## rhombohedral FeCo2Ni2 in #160, biaxial ε_∥ = +0.75%, (0001) plane
MACE-MPA-0 (machine-learned potential) results
energy relative to the unstrained cell: 1.475 meV/atom
mean in-plane stress, positive in tension: 2.771 GPa

## In5SnSb2AsTe in P1, +1% biaxial strain in the (001) plane
r2SCAN results
energy relative to the unstrained cell: 1.386 meV/atom
mean in-plane stress, positive in tension: 0.656 GPa

## AgCuIn2S4 in I-42m, +2.25% shear strain between [001] and [110]
PET-MAD-S 1.6 (machine-learned potential) results
energy relative to the unstrained cell: 0.898 meV/atom
shear stress: 0.579 GPa

## TiBr2I2 in Cmmm, +5.4% shear strain between [001] and [100]
MACE-MPA-0+D3(BJ) (machine-learned potential) results
remark: doubtful: it relaxed to a cell whose proportions differ from the given one's by over 8%
energy relative to the unstrained cell: 2.320 meV/atom
shear stress: 0.432 GPa